First-principles data

formula	symmetry	system	theory	surface formation energy [J/m²]
Mg2RhAl3 (10-10) surface	P63/mmc	13.6 Å film	PBEsol	1.02